{"compound": "the aqueous conversion of [TiCl(H2O)5]³⁺ (octahedral, singlet) to [TiCl(H2O)6]³⁺ (pentagonal bipyramidal, singlet)", "system": "balanced by liquid water", "method": "PBE0-D3(BJ)/SMD//B3LYP-D4 with no outer waters", "remark": "not checked against measurements", "ΔG° at 25 °C [kJ mol⁻¹]": 5.9}
{"compound": "amorphous Si₃N₄ with 4.3×10¹⁴ cm⁻² NH₂ and 4.3×10¹⁴ cm⁻² NH", "system": "reaction N-H* + HfCl4 → N-HfCl3* + HCl at a full inhibitor layer of benzoic acid (bound by PhCOOH + NH2* → C7H5O2* + NH3; 4.3 per nm²), less one molecule per cell,, 1.16 nm² supercell", "method": "r²SCAN+rVV10", "remark": "one patch of a glass that a learned potential made; the slab has a lower form", "QTAIM charge of the reacting N atom at the transition state [e]": -2.14, "QTAIM charge of the reacting H atom at the transition state [e]": 0.35, "QTAIM charge of the reacting Hf atom at the transition state [e]": 2.51, "QTAIM charge of the reacting Cl atom at the transition state [e]": -0.40}
{"compound": "gas-phase dissociative ionization e⁻ + ZnCl2(py) → ZnCl2⁺ + pyridine + 2 e⁻", "system": "py: pyridine", "method": "ωB97M-V//ωB97X-D3(BJ)", "remark": "not checked against measurements", "thermodynamic energy threshold E_thr at 0 K [eV]": 12.83}
{"compound": "single Se adatom on 4% biaxially tensile-strained freestanding monolayer 2H-WSe₂", "method": "HSE06", "remark": "not checked against measurements", "E_form of the neutral state, Se-rich limit (μ_Se = bulk Se) [eV]": 1.37, "formation energy at q = 0 under tungsten-rich conditions [eV]": 2.27, "formation energy at q = 0 under selenium-rich conditions [eV]": 1.37}
{"compound": "interstitial F in amorphous In-Ga-Zn oxide (In:Ga:Zn = 1:2:1)", "system": "charge -1, as a fluoride ion, with F bonded to Zn at 1.98 Å, Ga at 1.99 Å, Zn at 2.10 Å", "method": "r2SCAN", "remark": "a learned potential made the glass", "highest defect-mode frequency in the harmonic, fixed-host approximation [1/cm]": 436, "AIM charge q(F) of that atom [e]": -0.79}
{"compound": "orthorhombic intermetallic LuAu₃", "space_group": "Pmmn", "system": "r2SCAN cell and atomic positions, with b > c > a", "method": "r²SCAN + Boltzmann transport with a constant relaxation time", "remark": "this method missed its lab check on Hall coefficients for a constant mean free path; the mean Hall coefficient's sign depends on the scattering that is assumed", "low-field Hall coefficient R0 for H ∥ a at T = 295 K [×10⁻¹⁰ m³/C]": -2.72, "ordinary Hall coefficient R0 at 295 K in a weak field parallel to b (negative for electron-like carriers) [×10⁻¹⁰ m³/C]": -2.78, "ordinary weak-field Hall coefficient at 295 K with the field along the c axis (negative for electron-like carriers) [×10⁻¹⁰ m³/C]": 0.291, "orientationally averaged weak-field ordinary Hall coefficient at 295 K [×10⁻¹⁰ m³/C]": -1.74}
{"compound": "atomic H on the Si-terminated tetragonal WSi2(112) surface", "system": "H at 1.2 at./nm², strongest binding site", "method": "rev-vdW-DF2", "maximum host-atom displacement [Å]": 0.23, "elastic strain energy stored in the host lattice [eV]": 0.05}
{"compound": "the gas-phase dissociative ionization e⁻ + LaCp2 → LaCp⁺ + Cp + 2 e⁻", "method": "r²SCAN-D4//ωB97X-D3(BJ)", "remark": "not checked against measurements", "thermodynamic energy threshold E_thr at 0 K [eV]": 8.94}
{"compound": "gaseous TaOBr", "system": "name: bromooxotantalum", "method": "ωB97M-V//ωB97X-D3(BJ)", "remark": "a ground state's spin is unsure", "Ta 5d component of the MO emptied upon vertical ionization [%]": 84, "Br 4p component of the MO emptied upon vertical ionization [%]": 8, "fraction of the orbital vacated by vertical ionization not spanned by the occupied free-atom shells [%]": 6, "root-mean-square (RMS) radius of the orbital from which the electron is removed in vertical ionization [Å]": 1.5}
{"compound": "H impurity in a Σ3 [11̄0](112) symmetric tilt boundary of FCC Rh", "system": "interstitial, 2.83 solute atoms/nm²", "method": "r2SCAN", "closest H-Rh approach [Å]": 1.83, "H solute Bader net charge [e]": -0.12, "Δδn (normal expansion, relative to clean GB) [Å]": 0.05}
{"compound": "formation of the OH⁻ fragment ion from gas-phase H₃PO₄⁻ by neutral loss of PO(OH)₂", "system": "parent molecule: phosphoric acid", "method": "ωB97M-V//ωB97X-D3(BJ)", "remark": "not checked against measurements; the ion is at best metastable", "ΔE of dissociation at 0 K [eV]": 3.33}
{"compound": "neutral As atom interacting with a neutral Pt atom in vacuum", "system": "lowest electronic state found, interaction energy divided by the bare nuclear Coulomb repulsion", "method": "scalar-relativistic r²SCAN", "remark": "not checked against measurements", "φ(r = 0.35 Å)": 0.0834, "φ(r = 0.4 Å)": 0.0654, "φ(r = 0.45 Å)": 0.0519, "φ(r = 0.5 Å)": 0.0413, "φ(r = 0.6 Å)": 0.0259, "φ(r = 0.7 Å)": 0.0169}
{"compound": "TaSi2", "space_group": "P6222", "system": "Ag migration by the vacancy mechanism, on Si's site, paired with a vacancy of Si", "method": "RPBE on r²SCAN geometries", "remark": "not checked against measurements", "solute–vacancy binding energy (positive = attractive) [eV]": 0.05}
{"compound": "adsorbate-free Ir(111)", "system": "surface Ir atom (bonded to 9 Ir, and to C of the adsorbate; 0.1 Å above the adsorbate-free surface's top heavy atom) beside intact adsorbed hexafluoroacetylacetone (enol), θ = 0.98 nm⁻²", "method": "r²SCAN on r²SCAN+rVV10 geometries", "ground-state Bader charge of Ir [e]": 0.03, "Bader atomic charge q(Ir) in the core-hole final state, hole charge counted [e]": -0.13}
{"compound": "orthorhombic NiSi (nickel silicide)", "space_group": "Pnma", "system": "random distribution of interstitial hydrogen, 3.1 defects per 100 lattice sites", "method": "r²SCAN on PBEsol geometries", "approximate percentage of the projected density of states at EF on Ni atoms [%]": 81, "approximate percentage of the projected density of states at EF on Si atoms [%]": 19, "approximate percentage of the projected density of states at EF on H atoms [%]": 0.0}
{"compound": "H₂PO₄⁻-induced splitting of the Si–N bond of the water-solvated silicon nitride cluster Si(NHSiH₃)₂F-NHSiH₃", "system": "3 added explicit waters, c(etchant) = 1 mol/L, along the associative path", "method": "ωB97M-V/SMD//B3LYP-D4", "remark": "this method missed its lab check", "electronic energy change from the isolated reactants to the product complex [kJ mol⁻¹]": -71.7}
{"compound": "fluorinated monoclinic HfO2(-111), with 18.3 F per nm²", "system": "intact adsorbed Mo(CO)6, coverage 0.76 per nm²", "method": "r²SCAN on r²SCAN+rVV10 geometries", "remark": "the surface is metastable, as it has a lower form; a bond of the surface opens", "change in the vacuum energy level from the adsorbate-free to the adsorbate-covered surface [eV]": -0.54}
{"compound": "amorphous In-Ga-Zn oxide (In:Ga:Zn = 2:1:1)", "system": "O atom (bonded to 2 In and 1 Zn; 3.09 Å from the defect) at interstitial H (charge -1; as H on metal; nearest metals Ga at 1.6 Å, Zn at 2.4 Å, In at 2.7 Å, In at 3.3 Å and In at 3.3 Å)", "method": "HSE06 on r²SCAN geometries", "remark": "such values missed their lab check; a learned potential made the glass; usually not the lowest form at this charge", "¹⁷O quadrupolar coupling constant C_Q [MHz]": 5.56}
{"compound": "OH-terminated amorphous Al₂O₃ (7.2 OH nm⁻²)", "system": "MoO2Cl2 adsorbed on a full inhibitor layer of iodoethane (bound by EtI + H* → C2H5* + HI; 4.5 per nm²), 1.11 nm² supercell", "method": "transition-state theory on optB88-vdW//r²SCAN+rVV10", "remark": "not checked against measurements; one patch of a glass that a learned potential made; the slab has a lower form; with estimated vibrations", "kB T² d ln k_des/dT for molecular desorption at 400 °C [eV]": 1.02, "log10 of the molecular desorption rate constant in s⁻¹ at 250 °C": 8.2, "log10 of the molecular desorption rate constant in s⁻¹ at 400 °C": 10.4, "log10 of the molecular desorption rate constant in s⁻¹ at 550 °C": 11.8}
{"compound": "Cr-doped monoclinic ZrO₂ (P21/c) with Cr on 18.8% of cation sites and charge-compensating vacancies on 4.69% of O sites", "system": "relaxed lattice parameters and positions (zero stress), one Zr₂₆Cr₆O₆₁ SQS, no configurational averaging", "method": "HSE06", "tr(ε^S)/3 (static, relative)": 18.4, "lowest principal clamped static permittivity ε^S": 15.9, "middle principal static relative permittivity at fixed strain": 19.4, "largest principal static dielectric constant at fixed strain": 20.0}
{"compound": "amorphous Cu₅₀Ta₅₀ with one Cu atom replaced by Ru", "system": "sample mean, one value per site", "method": "PBEsol on r²SCAN geometries", "remark": "not checked against measurements; a learned potential made the glass; only 2 sites gave a value; sites were chosen for an easy hop of the host's atom", "impurity–vacancy binding energy with a neighboring V_Cu (positive values mean attraction) [eV]": 0.03, "Em into a neighbouring V_Cu [eV]": 0.76}
{"compound": "anatase TiO₂ co-doped with 2 Ga on Ti and 2 Cl on O sites per 8 formula units", "system": "stress-free P21 structure, lowest-energy arrangement identified", "method": "r²SCAN+rVV10", "remark": "not checked against measurements; the anatase cell is probably only metastable", "average length of the bonds to titanium [Å]": 1.918, "effective CN of Ti atoms": 5.1, "average length of the bonds to gallium [Å]": 1.864, "effective CN of Ga atoms": 3.3}
{"compound": "diamond cubic Si", "system": "Cd(Si) defect, charge 0, spin 1, about C3v symmetry, nucleus: Si with 4 Si at 2.36 Å, 3.73 Å from the atom with the most spin, mean of 6 alike", "method": "PBEsol on HSE06 geometries", "remark": "the ground state is unsure", "spin density integrated over the atom's Voronoi cell [electrons]": 0.033}
{"compound": "gadolinium and niobium co-doped HfO₂, monoclinic P21/c polymorph, 3.12% and 3.12% of cation sites respectively", "system": "relaxed lattice parameters and positions (zero stress), one Hf₃₀GdNbO₆₄ SQS, no configurational averaging", "method": "r²SCAN+rVV10", "remark": "not checked against measurements", "energy above the polar orthorhombic phase (Pca2_1) [meV per formula unit]": -39.0}
{"compound": "wurtzite-type Al₀.₇₅Sc₀.₂₅N with lutetium substituted on 12.5% of the cation sites", "system": "zero pressure, one Al₃₀Sc₁₂Lu₆N₄₈ SQS, single-domain state", "method": "r2SCAN", "remark": "the same calculation in r2SCAN+rVV10 missed its lab check", "d33 [pm/V]": 24.0, "d31 [pm/V]": -8.8, "d15 [pm/V]": -2.2, "thin-film piezoelectric coefficient d33,f along c, substrate-clamped [pm/V]": 12.62}
{"compound": "single Zn adatom on suspended monolayer 1H (trigonal prismatic) MoS₂ with one Mo site occupied by Nb", "method": "HSE06+rVV10 on r²SCAN+rVV10 geometries", "remark": "not checked against measurements", "trans-sheet penetration energy barrier measured from the as-landed position [eV]": 4.98}
{"compound": "bare W(110)", "system": "tetrakis(ethylmethylamido)hafnium adsorbed on a full inhibitor layer of (dimethylamino)trimethylsilane (bound by SiMe3(NMe2) → SiC5H14N* + ½ H2; 2.0 per nm²), 1.48 nm² cell", "method": "optB88-vdW//r²SCAN+rVV10", "remark": "not checked against measurements; its electronic state is in doubt", "energy of molecular adsorption, with negative values meaning bound [eV]": -1.04}
{"compound": "amorphous ternary oxide containing indium and zinc in a mole ratio of 1 to 5", "system": "Zn atom (neighbours O at 1.97, 1.98 and 1.98 Å; nearest metal Zn at 2.79 Å; 1.88 Å from the defect) at an O vacancy (charge +1; the missing O was bonded to 4 Zn; nearest metals Zn at 1.9 Å, Zn at 1.9 Å, Zn at 2.0 Å, Zn at 2.1 Å and Zn at 3.5 Å)", "method": "LAK on r²SCAN geometries", "remark": "not checked against measurements; a learned potential made the glass; it may ionize in a larger cell; the isotropic part lacks core polarization; this form is never the stable one in HSE06", "⁶⁷Zn isotropic hyperfine parameter A_iso [MHz]": 166, "smallest-magnitude principal value of the ⁶⁷Zn hyperfine tensor [MHz]": 158, "⁶⁷Zn HFC tensor principal value of intermediate magnitude [MHz]": 159, "largest-magnitude principal value of the ⁶⁷Zn hyperfine tensor [MHz]": 180}
{"compound": "C diffusion away from the bulk at the Si-terminated PtSi(011) surface", "system": "axes b < a < c, 1.3 C atoms/nm², from its most stable site 2.37 to 4.73 Å deep to that up to 2.37 Å deep", "method": "BEEF-vdW on rescaled rev-vdW-DF2 geometries", "remark": "not checked against measurements", "overall energy barrier without zero-point correction [eV]": 0.68}
{"compound": "gaseous RhOCl", "system": "name: chlorooxorhodium", "method": "ωB97X-D3(BJ)", "net Hirshfeld charge on the Rh atom [e]": 0.53, "net Hirshfeld charge on the O atom [e]": -0.25, "net Hirshfeld charge on the Cl atom [e]": -0.27, "Hirshfeld spin population on the Rh atom": 1.29, "Hirshfeld spin population on the O atom": 0.66, "Hirshfeld spin population on the Cl atom": 0.06}
{"compound": "neutral Co atom interacting with a neutral Rh atom in vacuum", "system": "head-on approach along the lowest potential curve found, at the stated c.m. energy", "method": "scalar-relativistic MP2", "remark": "not checked against measurements; less sure, as one determinant describes the pair poorly; far from CCSD(T), as second order isn't enough", "r_min(E = 1 eV) [Å]": 1.572, "r_min(E = 3 eV) [Å]": 1.517, "r_min(E = 10 eV) [Å]": 1.398, "r_min(E = 30 eV) [Å]": 1.232}
{"compound": "Ni_6 on TiN(111) whose next N layer is fully replaced by O", "system": "most stable isomer not lying flat on the surface", "method": "r²SCAN+rVV10", "remark": "an idealized termination", "minimum Ni–Ni distance within the cluster [Å]": 2.22, "shortest interatomic distance to O in the surface [Å]": 1.88, "qB(cluster) [e]": 1.62, "sum of the Hirshfeld spin moments of the cluster atoms [Bohr magnetons]": 5.7, "cluster–support adhesion energy, E_adh (gas-phase cluster fixed in the adsorbed geometry as reference, positive for binding) [eV]": 5.75}